Computed values

r2SCAN+rVV10 predicts that Bi2Sn2S5 in P-3m1 has a theoretical lowest direct bandgap of 0.65 eV.
r2SCAN+rVV10 gives Tl4MgTe7 in P-42_1m a mean atomic volume of 32 Å³ per atom.
strained cells' levels (r2SCAN, without spin-orbit coupling) predicts that Bi2Ta3Te5 in I-43m (temperature: 600, bands: hse06, carriers: holes, doping: 19) has a deformation potential E_def of the valence band of 1.8 eV.
DFT-r2SCAN gives Ra2SiSb4 in I-42d a formation energy of -0.6 eV/atom.